Computed values

Crystal; System; Method; Remark; Result
t-phase Hf₀.₅Zr₀.₅O₂ (P42/nmc) with 6.25% Y (cation-site basis) and 1.56% compensating O vacancies (O-site basis); film constrained in plane to the (111) net of the polar phase, biaxially strained by -1%, own lowest-energy orientation, alloy modeled by one Hf₁₅Zr₁₅Y₂O₆₃ SQS; DFT (LDA); the same calculation in r2SCAN+rVV10 missed its lab check; "εr^S (static, mean) 36.4; out-of-plane static dielectric constant (constant strain, fourfold axis ~55° from the surface normal) 36.1; lowest principal low-frequency permittivity at constant strain, electronic plus ionic 22.2; intermediate principal static dielectric constant (strain-clamped) 40.2; highest principal static relative permittivity at constant strain 46.7"
magnesium–lead neutral-atom pair in isolation; lowest-energy electronic solution found, vs. two non-interacting atoms; scalar-relativistic CCSD(T); not checked against measurements; "V(r = 0.35 Å) 4049.4 eV; V(r = 0.4 Å) 2837.9 eV; V(r = 0.45 Å) 2033.1 eV; V(r = 0.6 Å) 831.3 eV"
gallium nitride; phosphorus-gallium pair (P_{N}–Gaᵢ), charge state +3; DFT (r2SCAN); such values missed their lab check, which had only other elements; "defect-induced change in the 2p binding energy of one gallium atom 1.2 Å from the center of the defect (initial-state model, relative to the perfect crystal) 3.04 eV; mean initial-state Ga 2p binding energy shift of 2 atoms at 2.0 Å from the defect centre, relative to the pristine crystal 2.08 eV; defect-induced change in the 2p binding energy of one gallium atom 2.7 Å from the center of the defect (initial-state model, relative to the perfect crystal) 1.93 eV; initial-state Ga 2p core-level binding-energy shift relative to the perfect crystal (single atom 3.0 Å from the defect center, lower value of the 2 inequivalent sites at that distance) 1.22 eV; initial-state chemical shift of the gallium 2p binding energy, referenced to the perfect lattice, for the atom with the higher value of 2 distinct kinds lying 3.0 Å from the centre of the defect 1.83 eV; defect-induced change in the 2p binding energy of one gallium atom 3.3 Å from the center of the defect (initial-state model, relative to the perfect crystal) 1.20 eV"
substitutional nitrogen impurity (N_O) in amorphous In-Ga-Zn-O of composition In:Ga:Zn = 1:3:2; at an O site with original bond lengths of 1.82 and 1.83 Å (Ga–O) and 1.99 Å (Zn–O); DD-PBE0; "a learned potential made the glass; not checked against measurements, and a related check on crystals missed; a single hole may be bound too weakly; one site in one model"; "donor ionization energy (+/0) 1.79 eV; (0/-) acceptor level below the conduction band 1.66 eV; (+/0) donor level above the valence band 2.19 eV; acceptor ionization energy (0/-) 2.32 eV"
CH₃O on Ir(111); -; optB88-vdW//rev-vdW-DF2; the same calculation in rev-vdW-DF2 missed its lab check; formation energy (gas-phase references: CH₄, H₂O, H₂) 1.07 eV
amorphous phase of Hf₂Si₂O₅N₂; reaction Si-N + NH3 → Si-NH2 + H-N of one molecule with one Si-N bond, at one 1.69 Å bond picked as typical, with the attacked Si bonded to 2 O and 2 N, and the leaving N to 3 Si at angles of 120° and 151° to the bond, at the transition state; r²SCAN+rVV10; "a learned potential made the glass; other bonds change too; the attacked bond doesn't fully break"; "magnitude of the imaginary frequency with all other glass atoms fixed 574 1/cm; distance between the attacked Si and the leaving N 1.80 Å; interatomic distance from the attacked Si center to the N of the reacting molecule 1.89 Å; distance between the attacking molecule's nitrogen and the transferring hydrogen 1.54 Å; d(N_leaving–H_transferred) 1.14 Å"
gas-phase dissociative ionization e⁻ + TaCl4(NHMe) → TaCl4⁺ + NHMe + 2 e⁻; -; r²SCAN-D4//ωB97X-D3(BJ); not checked against measurements; 0 K thermochemical threshold energy 10.38 eV
α-cristobalite SiO2(101) with 4.9 single silanols per nm²; "C atom (in C12H14Hf; bonded to H, 2 C and Hf; one of 8 alike) of the adsorbed product of the step O-Hf(MeCp)2(OMe)* + H → O-Hf(MeCp)2* + MeOH (earlier: Hf(MeCp)2Me(OMe) binds at O-H and loses Me as CH4), coverage 0.61 per nm²"; PBEsol ΔSCF on r²SCAN+rVV10 geometries; "not checked against measurements; the product may have lower forms"; core-level C 1s binding-energy shift (relative to C bonded to H, 2 C and Hf in gaseous Hf(MeCp)2Me(OMe), 1.42, 1.42 and 2.50 Å from its heavy neighbours) -0.17 eV
polar orthorhombic (Pca21) ZrO₂ with Cd on 3.12% of the cation sites and compensating vacancies on 1.56% of the O sites; 0 GPa, one Zr₃₁CdO₆₃ quasirandom supercell, spatially uniform +P to −P switching, tetragonal pathway; r²SCAN+rVV10; "this method missed its lab check; real films switch at far lower fields"; "Ec (intrinsic, max. path slope, forward) 8.7 MV/cm; intrinsic coercive field from the maximum slope of the switching path, backward 6.8 MV/cm"
potassium–tellurium neutral-atom pair in isolation; head-on impact, CM-frame energies, lowest electronic state obtained; scalar-relativistic CCSD(T); not checked against measurements; "apsis of the collision at 1 eV 2.217 Å; apsis of the collision at 3 eV 2.066 Å; apsis of the collision at 10 eV 1.788 Å; apsis of the collision at 30 eV 1.478 Å; apsis of the collision at 100 eV 1.157 Å; apsis of the collision at 300 eV 0.862 Å"
one Ca atom on free-standing monolayer 1H-MoS2 with one S vacancy in the upper face; -; HSE06+rVV10 on r²SCAN+rVV10 geometries; the same calculation in r2SCAN+rVV10 missed its lab check; "E_ads at the most favorable site, referenced to the isolated atom, positive for binding 4.22 eV; energy relative to an adatom on the pristine sheet at its deepest site -2.67 eV"
BF₃ adsorbed on the clean Co(0001) surface; molecular adsorption, coverage 1.19 nm⁻²; r²SCAN+rVV10; this method missed its lab check; adsorbate binding energy Eb (more negative = stronger binding) -0.30 eV
gaseous TiCl3(StBu); name: (tert-butanethiolato)trichlorotitanium; ωB97M-V without VV10//ωB97X-D3(BJ); -; molecular dipole moment 3.18 D
amorphous In-Zn oxide (In:Zn = 1:2); "O atom (bonded to 3 In and 1 Zn; 3.31 Å from the defect) at interstitial H (charge -1; as H on metal; nearest metals Zn at 1.7 Å, Zn at 1.7 Å, Zn at 1.8 Å, Zn at 2.8 Å and In at 3.2 Å)"; DFT (r2SCAN); "not checked against measurements; a learned potential made the glass; it may ionize in a larger cell; usually not the lowest form at this charge; without the cell's charged background, about 0.2 eV higher per unit of positive charge; with the core hole its sign may differ"; "initial-state O 1s core-level shift (CLS) from the mean O binding energy in the defect-free film -0.16 eV; initial-state contribution to the O 1s binding energy shift, referenced to the same atom with no defect present -0.10 eV"
gas-phase reaction SiCl(CH3)3 + Si(OH)(OSiH3)3 → Si(CH3)3(OSi(OSiH3)3) + HCl; "second reactant: a molecular model of a lone silanol; surface modeled: silica"; transition-state theory with Eckart tunneling on PW6B95-D3(BJ)//ωB97X-D3(BJ); not checked against measurements; "log₁₀[k∞(100 °C)/(cm³ molec⁻¹ s⁻¹)] -30.3; log₁₀[k∞(200 °C)/(cm³ molec⁻¹ s⁻¹)] -27.4; log₁₀[k∞(300 °C)/(cm³ molec⁻¹ s⁻¹)] -25.5; log₁₀[k∞(400 °C)/(cm³ molec⁻¹ s⁻¹)] -24.2"
bare AlN(10-10); "band of the antisymmetric C-H stretch of CH3 bonded to Si (the higher in wavenumber of 2 such; 2 modes per cell) at the reacting site after the step SiMe3(NMe2) → SiMe3* + NMe2*, 0.9 nm² cell"; DFT-PBEsol; "not checked against measurements; the product may have lower forms"; IR band intensity per simulation cell (electric field along the surface normal) 0.1 km/mol